Simulation summary

compound & system & theory & remark & result \\
\hline
a-InGaZnO$_{4}$ (cooling rate 3 K/ps) & O atom (bonded to 2 In and 1 Ga; 3.82 Å from the defect) at an O vacancy (charge +2; the missing O was bonded to 1 Ga and 2 Zn; nearest metals Ga at 2.0 Å, Zn at 2.1 Å, Zn at 2.7 Å, Ga at 3.1 Å and Ga at 3.1 Å) & DFT-r2SCAN & such values missed their lab check; a learned potential made the glass; the structure isn't a minimum in HSE06; includes a lasting rearrangement of the glass & quadrupole coupling C_Q of ¹⁷O 4.77 MHz; field-gradient asymmetry η 0.12 \\
surface reaction AlH(CH$_{3}$)$_{2}$F_ad → Al(CH$_{3}$)$_{2}$F_ad + H_ad on Al-terminated RuAl(100) in the presence of 13.0 coadsorbed F per nm² & periodic surface cell of 1.07 square nanometres & optB88-vdW//rev-vdW-DF2 & the same calculation in rev-vdW-DF2 missed its lab check on clean surfaces' barriers; the surface itself rearranges; the layer rearranges into a higher form than its reference, and a lower one may exist; no saddle, and the path may rise further & energy of the proposed path's top above the adsorbed reactant 0.67 eV \\